We ran DFT-PBEsol on the orthorhombic Zr2AuC(100) surface (#63) (8.1 Å slab) and found that its surface energy γ is 2.32 J m⁻².
When MgHf2Ni2 (P4/mbm) is calculated with MACE-MPA-0 (machine-learned potential), the atomic volume is 17.1 Å^3/atom.
When substitutional phosphorus on the sulfur site in trigonal Pd2InS3 (#164) (substituted fraction x = 1/18) is calculated with SCAN+rVV10 (remark: doubtful: it includes the strain energy of another functional's geometry), the substitutional energy is 0.33 eV.
We ran HISS on the monoclinic ordered Ga0.25Al0.75P0.5Sb0.5(010) surface (#8) (10.3 Å slab) and found that its calculated direct band gap is 1.740 eV.
We ran SevenNet-0 (machine-learned potential) on tetragonal FeRh2Sn (#139) and found that its atomic volume is 15.2 Å^3/atom.
We ran DFT-PBEsol on a neutral Cu-on-Ti antisite in Cu2Ti3CrS8 (R-3m) (28-atom cell) (remark: not the ground state) and found that its density of states within about 0.4 eV of the Fermi energy is 0.394 states/eV per atom and its maximum site-projected spin moment is 2.447 μ_B.
When the (100) surface of Hf4NiGe (I422) (9.7 Å film) is calculated with DFT-r2SCAN, the nearest-neighbor distance averaged over all atoms is 2.671 Å, the film thickness measured between the outermost atomic centers is 8.129 Å and the minimum interatomic distance is 2.579 Å.
We ran DFT-r2SCAN on the (11-20) surface of BeCd2ZnS4 (R3m) (7.7 Å film) and found that its CBM depth below vacuum is 3.79 eV.
When a neutral tungsten monovacancy (next to 4 S and 2 Se) in monoclinic NbW4S8Se2 (#8) (30-atom supercell, elemental reference states) is calculated with rVV10, the E_form is 4.91 eV.
We ran DFT-PBEsol on Ir10CoAu (C2/m) (remark: doubtful: two programs disagree under PBEsol) and found that its 589 nm extinction coefficient is 5.715 and its 193 nm extinction coefficient is 1.878.
We ran EV93 on neutral interstitial phosphorus in orthorhombic ordered In0.75Al0.25P0.5Sb0.5 (#35) (32 atoms per supercell) and found that its net spin magnetic moment per cell is 1 μ_B and its maximum site-projected spin moment is 0.164 μ_B.
When monoclinic ordered InCuHfSe0.5S2.5 (#6) is calculated with PET-OMat-S (machine-learned potential), the ΔHf is -0.92 eV/atom.
We ran DFT-r2SCAN on substitutional gallium on the tin site (site 1 of 2) in tetragonal La12InSn3 (#123) (substituted fraction x = 1/6) and found that its density of states within about 0.4 eV of the Fermi energy is 1.148 states/eV per atom.
When the orthorhombic MgNiIn(010) surface (#62) (8.6 Å slab) is calculated with HSE03, the density of states within about 0.2 eV of the Fermi energy is 0.434 states/eV per atom.
We ran r²SCAN+D3(BJ) on Zr2TeSe3 (Pmn21) and found that its atomic volume is 27.7 Å^3/atom.
We ran optPBE-vdW on substitutional germanium on the phosphorus site in triclinic LiMnPO5 (#2) (substituted fraction x = 1/4) (remark: doubtful: it includes the strain energy of another functional's geometry) and found that its substitutional energy is 3.89 eV.
We ran DFT-HSE06 on trigonal Ag4CuIn3 (#156) and found that its density of states within about 0.2 eV of the Fermi energy is 0.268 states/eV per atom.
When a neutral germanium monovacancy in cubic Zr4Co7Ge6 (#229) (34-atom supercell, elemental reference states) is calculated with DFT-HSE06 (remark: doubtful: it includes the strain energy of another functional's geometry), the E_form is 2.93 eV.
When Ga3AlB3N7 (R3m) is calculated with SevenNet-0 (machine-learned potential), the ΔHf is -0.60 eV/atom.
When the orthorhombic Mn2Co3Al(100) surface (#65) (7.9 Å slab) is calculated with DFT-HSE06, the density of states within about 0.2 eV of the Fermi energy is 0.314 states/eV per atom, the spin polarization P close to the Fermi level is 9.51 % and the maximum site-projected spin moment is 3.900 μ_B.
When a (101)-oriented film of CaCu4Zn2 (~8 Å thick, indexed on the ordered crystal's axes) is calculated with DFT-r2SCAN, the density of states within about 0.2 eV of the Fermi energy is 0.407 states/eV per atom.
We ran DFT-HSE06 on the tetragonal Zr4NbGa3(101) surface (#140) (11.7 Å slab) and found that its density of states within about 0.2 eV of the Fermi energy is 0.741 states/eV per atom.
When neutral antisite molybdenum on the palladium sublattice (5-fold site) in orthorhombic MoPd2Ge3 (#26) (24 atoms per supercell) is calculated with MS0, the density of states within about 0.4 eV of the Fermi energy is 0.394 states/eV per atom.
When a neutral gallium monovacancy (4-fold site) in tetragonal Ba2Zn4Ga3Si (#115) (30-atom supercell, elemental reference states) is calculated with DFT-HSE06 (remark: doubtful: it includes the strain energy of another functional's geometry), the E_form is 0.35 eV.
When orthorhombic ordered Cu2HgSn0.5Ge0.5S4 (#38) is calculated with PBEsol+D3(BJ), the calculated band gap is 0.00 eV.
We ran DFT-HSE06 on the tetragonal Nb6WPt(100) surface (#139) (9.2 Å slab) and found that its density of states within about 0.2 eV of the Fermi energy is 0.739 states/eV per atom.
We ran DFT-r2SCAN on monoclinic ordered PtSSe0.5Te0.5 (#8) (remark: doubtful: the average over energy may be far from the value at the Fermi level itself, and can even change the other way) and found that its density of states within about 0.4 eV of the Fermi energy is 0.174 states/eV per atom.
We ran DFT-r2SCAN on the (10-10) surface of Ba2MgF6 (P-3m1) (5.0 Å film) and found that its ionisation energy is 5.73 eV.
We ran PET-OMat-S (machine-learned potential) on a neutral B interstitial in Zr2MoB6 (P6/mmm) (27-atom cell, from the pure elements) and found that its E_form is 4.03 eV.
We ran DFT-PBEsol on monoclinic HfTa2WC4 (#8) and found that its bulk modulus B is 331 GPa.
We ran r²SCAN+rVV10 on neutral antisite cobalt on the silicon sublattice (site 1 of 3) in monoclinic Co6Hf2ZrSi6 (#12) (30-atom supercell, elemental reference states) and found that its E_form is 2.35 eV.
We ran r²SCAN-L on a neutral Cu interstitial in RbIrPoO6 (P312) (27-atom cell, from the pure elements) (remark: doubtful: it includes the strain energy of another functional's geometry) and found that its E_form is 1.25 eV.